Formula; Symmetry; System; Method; Remark; Result; observed
Y₃AsBi₂; P-3m1; in the Y₃PBi₂ lattice; r2SCAN; -; density of states N(E) averaged over approximately E_F ± 0.2 eV 0.141 states/eV per atom; -
Ta₂GaAlO₈; Cm; -; PET-MAD-S 1.6 (machine-learned potential); -; mean atomic volume 12.1 Å^3/atom; -
ScZrY₂P₂; Immm; -; LDA; -; density of states N(E) averaged over approximately E_F ± 0.4 eV 0.949 states/eV per atom; -
La4Pd3O8; I4/mmm; -; r2SCAN; -; mean atomic volume 14.7 Å^3/atom; -
Au₄PtBa; Cmmm; -; PBEsol; -; formation enthalpy -0.48 eV per atom; -
hexagonal vanadium disilicide; -; -; HSE06; doubtful: it includes the strain energy of another functional's geometry; formation enthalpy -0.54 eV per atom; formation enthalpy -125.6 kJ/mol (hexagonal)
Cd₃Mg₂S₃Se₂; R3m; biaxial ε_∥ = +1.5%, (0001) plane; HSE06; -; "length of lattice vector a 4.233 angstrom; unit cell dimension c 50.65 angstrom; volumetric mass density 4.056 g/cc; average distance from each atom to its closest neighbor 2.548 angstrom; minimum first-shell distance around Se 2.580 angstrom; longest Se bond length in the first coordination shell 2.656 angstrom"; -
Li2CdGeBr6; R3; -; optB88-vdW; -; calculated bandgap 2.62 eV; -